Simulation summary

Within ωB97M-V/SMD//B3LYP-D4 with no outer waters, the [Co(C10H12N2O8)(H2O)]²⁻ anion in water (capped trigonal prismatic, quartet, ligand bound by 2 amine N and 4 carboxyl O; ligand, in any protonation state: ethylenediaminetetraacetate) is found to have a Wiberg bond order, Co–carboxyl O (minimum) of 0.12, a highest WBI among the bonds from Co to the ligand's carboxyl O atoms of 0.17, a Wiberg bond index (WBI) for Co–N(amine) of 0.16 and a Co–O(H2O) WBI of 0.10.
Within ωB97M-V/SMD//B3LYP-D4 with no outer waters, aqueous [Co(C3H2O4)(H2O)4] (octahedral, quartet, ligand bound by 2 carboxyl O; ligand, in any protonation state: malonate) is found to have a Wiberg bond order, Co–carboxyl O (minimum) of 0.20, a highest WBI among the bonds from Co to the ligand's carboxyl O atoms of 0.21 and a Co–O(H2O) WBI of 0.14.